Computed values

* TbN3O9 (P21/c, monoclinic): r2SCAN+rVV10 shifted to the HSE06 gap (remark: 4f levels left out) absorption threshold for vertical transitions at α = 1 μm⁻¹ 5.54 eV, calculated absorption onset energy minus bandgap 0.19 eV, absorption threshold for vertical transitions at α = 10 μm⁻¹ 5.93 eV, direct optical absorption coefficient α at λ = 589 nm 0.00 per μm, ideal PCE at 0.5 μm absorber thickness (direct transitions only) 0.0 %